Calculated properties

crystal  space group  system  theory  remark  result
methylated amorphous SiO2 (a model of SiOCH), with 2.8 Si-CH3 and 1.4 OH per nm²  -  bis(ethylcyclopentadienyl)ruthenium adsorbed on a full inhibitor layer of octylphosphonic acid (bound by OctPO3H2 + OH* → PC8H18O3* + H2O; 0.7 per nm²), 1.45 nm² cell  r2SCAN+rVV10  one patch of a glass that a learned potential made; the slab may have a lower form  shortest distance from the molecule's H to the surface's O 2.28 Å; height of the precursor's Ru above the undisturbed layer's top heavy atom -0.3 Å; net Bader charge of the adsorbed molecule 0.00 e
Ge  Fd-3m  boron replacing germanium at the intrinsic stacking fault on the (111) plane, defect charge 0, associated charge carrier included, high-doping limit  r2SCAN (VASP)  not checked against measurements  segregation energy (on the site nearest the fault plane, negative if bound) 0.045 eV; segregation energy (on the lowest site near the fault, negative if bound) -0.010 eV
gas-phase reaction Fe(iPr-fmd)2 → Fe(iPr-fmd) + iPr-fmd  -  iPr-fmd: N,N'-diisopropylformamidinato  ωB97M(2)//PBE0-D3(BJ)  not checked against measurements; a ground state's spin is unsure  bond dissociation enthalpy at 298 K 430.6 kJ/mol
Si-I  -  beryllium at a substitutional site, defect charge -2, concentration 1e20 cm⁻³, carrier-phonon scattering not included  r2SCAN + T-matrix and Boltzmann transport  this method missed its lab check on dopants that give free carriers  lattice thermal conductivity at 200 K 219 W/(m K); lattice thermal conductivity at 400 K 97.3 W/(m K); lattice thermal conductivity at 600 K 62.3 W/(m K)
bare RuAl (110) substrate  -  surface Ru atom (bonded to 6 Al and 4 Ru, and to Cl of the adsorbate; level with the adsorbate-free surface's top heavy atom; one of 2 alike) beside reacted SiMe2Cl2 (split into C2H6Si (on Ru) and 2 × Cl (on Al and Ru)), at a coverage of 1.00/nm²  RPBE ΔSCF on r2SCAN+rVV10 geometries  its lab check passed, but had no case like this; other products may be lower  core-level Ru 3d5/2 binding-energy shift (relative to the substrate's own line) -0.09 eV
H_i near the interfaces of Hf0.5Zr0.5O2 with a SiO2 interlayer on Si(001)  -  0.3 Å into the amorphous SiO2 from interface 4, the lower (001) face of Si against SiO2, bonded to 1 O at charge +1, bonded to 1 Si at charge -1  HISS  one site in one model; one charge is only metastable; the same calculation in HSE06 missed its lab check  transition level above valence band of Si (+1/0) 1.60 eV
clean Ru(0001)  -  reaction Ru(EtCp)2 → C14H17Ru* + H* (by C-H scission; Ru(EtCp)2 = bis(ethylcyclopentadienyl)ruthenium) at a full inhibitor layer of trimethoxy(propyl)silane (bound by Si(nPr)(OMe)3 → SiC6H15O3* + ½ H2; 1.9 per nm²), less one molecule per cell,, in-plane cell area 1.57 nm², pressure of the gas 10 Pa  transition-state theory on optB88-vdW//r2SCAN+rVV10  not checked against measurements; with estimated vibrations  Arrhenius activation energy of the reaction from the adsorbed state (250 °C) 0.06 eV; log10 of the rate constant of the reaction from the adsorbed state in s⁻¹ (250 °C) 12.5; log10 of the reverse rate constant in s⁻¹ (250 °C) 7.0; log10 of the reaction probability per collision (250 °C) 0.0
isolated Fe⁰–As⁰ atom pair  -  lowest electronic state identified  scalar-relativistic r2SCAN  -  energy of the next electron configuration found above the lowest (1.6 Å apart) 0.16 eV; energy of the next electron configuration found above the lowest (1.8 Å apart) 0.06 eV; energy of the next electron configuration found above the lowest (2 Å apart) 0.10 eV
a shorted capacitor of polar (Pca21) HfO2 (001) between Si-ended WSi2(001) electrodes  -  8 cation planes thick, tetragonal WSi2 strained to fit the film, abrupt single-domain model, polarization counted from cubic fluorite  RPBE on r2SCAN+rVV10 geometries  the same calculation in r2SCAN+rVV10 missed its lab check; includes any change in the interface's bonding  change in the electron barrier on polarization switching (pointing away from the electrode minus toward it) -0.64 eV
isolated Be⁰–Zn⁰ atom pair  -  lowest electronic state found, head-on collision, vs. center-of-mass energy  scalar-relativistic ωB97M-V  not checked against measurements  distance of closest approach (at 1000 eV) 0.2985 Å; distance of closest approach (at 3000 eV) 0.1814 Å
a-HfO2 with a surface OH coverage of 6.7 per nm²  -  reaction O-H* + SiPh(OMe)3 → O-SiPh(OMe)2* + MeOH (SiPh(OMe)3 = trimethoxy(phenyl)silane), in-plane cell area 1.19 nm², pressure of the gas 10 Pa  transition-state theory on ωB97M-V//r2SCAN+rVV10  r2SCAN+rVV10 missed its lab check on sticking probabilities; includes a surface proton's move; one patch of a glass that a learned potential made; the saddle covers only part of the step  Arrhenius activation energy of the reaction from the adsorbed state (250 °C) 0.69 eV; log10 of the rate constant of the reaction from the adsorbed state in s⁻¹ (250 °C) 6.5
β-Si3N4(0001) with 6.0 NH2 and 6.0 NH per nm²  -  surface N atom (bonded to 3 Si, and to Ru of the adsorbate; 1.1 Å below the adsorbate-free surface's top heavy atom) beside the adsorbed product of the step N-H* + Ru(EtCp)2 → N-Ru(EtCp)* + EtCpH, coverage 0.67 per nm²  PBEsol ΔSCF on r2SCAN+rVV10 geometries  its lab check passed, but had no case like this; the product may have lower forms  core-level N 1s binding energy (from the vacuum level of the adsorbate-free surface, calibrated to one measured line) 401.10 eV; core-level N 1s binding-energy shift (relative to the substrate's own line) 0.55 eV
rutile-phase TiO2  -  (110) film at -0.5% biaxial strain, space group Imma, the ideal rutile cell's axes a ≤ b, single domain at 0 K and fixed strain  DFT-PBEsol  the same calculation in r2SCAN+rVV10 missed its lab check; its symmetry isn't settled; undoped rutile TiO2 comes out much too soft  mean static permittivity 290; static permittivity normal to the film 234; static permittivity along a 207; static permittivity along b 207; static permittivity along c 455
Mg and Ta co-doped wurtzite AlN (25% and 12.5% of cation sites, respectively)  -  (0001) film, equibiaxial strain -2%, one SQS realization, cell contents Al30Mg12Ta6N48  r2SCAN+rVV10  -  mean Born effective charge of Al (perpendicular to c) 2.62 e; mean Born effective charge of Al (along c) 2.69 e; mean Born effective charge of Ta (perpendicular to c) 3.81 e; mean Born effective charge of Ta (along c) 4.40 e; mean Born effective charge of Mg (perpendicular to c) 1.82 e; mean Born effective charge of Mg (along c) 2.02 e
amorphous 5:1:3 indium-gallium-zinc oxide  -  O atom (neighbours Ga at 1.81 Å (which has 4 O), Zn at 1.92 Å (4 O), In at 2.11 Å (5 O); 2.8 Å from the defect) at an O vacancy (charge 0; the missing O was bonded to 2 In, 1 Ga and 1 Zn; nearest metals Ga at 1.8 Å, In at 2.1 Å, In at 2.1 Å, Zn at 2.5 Å and Ga at 3.5 Å), spectral broadening 1 eV, measured ZnO peak used as the energy calibration standard  r2SCAN with half a core hole  such values missed their lab check; a learned potential made the glass  onset of the O K-edge absorption (where the cross-section reaches 0.25 Mb) 531.59 eV; centroid of the O K-edge absorption (over 528 to 548 eV) 538.94 eV; peak energy of the O K-edge absorption (1st of 3 peaks) 532.7 eV; peak energy of the O K-edge absorption (2nd of 3 peaks) 537.4 eV; peak energy of the O K-edge absorption (3rd of 3 peaks) 542.8 eV
wurtzite AlN(0001) thin film sandwiched between VN(001) electrodes under short-circuit conditions  -  thickness 8 cation planes, B1-VN strained in plane to the ferroelectric, atomically sharp interfaces, monodomain  LDA on r2SCAN+rVV10 geometries  the same calculation in r2SCAN+rVV10 missed its lab check; the electrode is strained by up to 7.3%; an electrode reconstructed; sensitive to spin; includes any change in the interface's bonding  change in the electron barrier on polarization switching (pointing away from the electrode minus toward it) -0.12 eV
F_i in a-InGaZnO4  -  fluoride site at q = -1, bond lengths F–Ga 1.93 Å, F–Zn 2.01 and 2.29 Å, Fermi level at the CBM, relative to ½F2  DD-PBE0  a learned potential made the glass; not checked against measurements; one site in one model  formation energy (charge -1) -3.95 eV
hydroxylated (0001) surface of α-Al2O3 with a bridging OH density of 15.3 nm⁻²  -  reaction (O)2AlMe* + H2O → (O)2Al(OH)* + CH4 (co-reactant's ligand exchange; following O-H* + AlMe3 → O-AlMe2* + CH4 and then O-H* + O-AlMe2* → (O)2AlMe* + CH4; the grafted Al is bonded to one Al, two O and one OH of the surface), 1.37 nm² surface cell  r2SCAN+rVV10  this method missed its lab check on barriers; a higher saddle may lie on the way  activation barrier (from the adsorbed state) 1.16 eV; transition-state energy (relative to the separated reactants) 0.48 eV; reverse barrier (from the adsorbed products) 1.61 eV
m-phase HfO2 (P21/c), W dopant at 6.25% of cation sites, compensating cation vacancies at 3.12% of cation sites  -  σ = 0, single SQS configuration, Hf29W2O64  DFT (LDA)  -  mean static permittivity (at fixed strain) 18.2; lowest principal static permittivity (at fixed strain) 15.4; middle principal static permittivity (at fixed strain) 19.1; highest principal static permittivity (at fixed strain) 20.1
the reaction WF6* → WF5* + F* on Si-terminated tetragonal WSi2(112)  -  -  harmonic transition-state theory on rev-vdW-DF2  this method missed its lab check on barriers; the saddle is mainly another motion than the bond's breaking  log10 of the forward rate constant in s⁻¹ (200 °C) 10.7; log10 of the forward rate constant in s⁻¹ (300 °C) 10.9; log10 of the forward rate constant in s⁻¹ (400 °C) 11.0; log10 of the backward rate constant in s⁻¹ (300 °C, per site at unit coverages) 0.4; log10 of the reaction probability per collision from the gas (300 °C) 0.0
amorphous oxide of In and Zn in the atomic ratio 1:1  -  Zn atom (bonded to 4 O; 4.00 Å from the defect) at an O vacancy holding one H (charge -1; as H on metal; the missing O was bonded to 4 In; nearest metals In at 1.9 Å, In at 2.1 Å, In at 2.3 Å, In at 2.6 Å and Zn at 3.1 Å)  DFT-r2SCAN  not checked against measurements; a learned potential made the glass; it may ionize in a larger cell; metals trap two of the electrons, and in HSE06 such forms are almost never as stable as charge +1; without the cell's charged background, about 0.2 eV higher per unit of positive charge; with the core hole its sign may differ  initial-state Zn 1s binding-energy shift (relative to its element's mean in the defect-free film) -0.40 eV; initial-state Zn 1s binding-energy shift (relative to the same atom without the defect) 0.12 eV
amorphous oxide of In and Zn in the atomic ratio 5:1  -  In atom (with a share of the trapped electrons; neighbours O at 2.13, 2.28 and 2.31 Å; nearest metal In at 3.19 Å; 3.54 Å from the defect) at interstitial H (charge -1; as a hydroxyl; nearest metals Zn at 2.4 Å, Zn at 2.5 Å, In at 2.7 Å, In at 2.7 Å and In at 3.5 Å)  LAK on r2SCAN geometries  such values missed their lab check, which had only other elements; a learned potential made the glass; it may ionize in a larger cell; metals trap two of the electrons, and in HSE06 such forms are almost never as stable as charge +1; includes a lasting rearrangement of the glass  quadrupole coupling C_Q of ¹¹⁵In -307 MHz; field-gradient asymmetry η 0.41
amorphous 2:1:1 indium-gallium-zinc oxide  -  O atom (bonded to 2 In and 2 Zn; 3.95 Å from the defect) at an O vacancy (charge 0; the missing O was bonded to 2 In and 1 Ga; nearest metals Ga at 1.6 Å, In at 1.9 Å, In at 2.6 Å, Zn at 2.7 Å and Zn at 2.9 Å)  HSE06 on r2SCAN geometries  such values missed their lab check; a learned potential made the glass  quadrupole coupling C_Q of ¹⁷O -3.80 MHz
gas-phase addition pathway from MoOCl3 + CH3OH to Mo(CH3O)(OH)Cl3  -  -  PW6B95-D3(BJ)//ωB97X-D3(BJ)  not checked against measurements  reaction enthalpy at 298 K -32.0 kJ/mol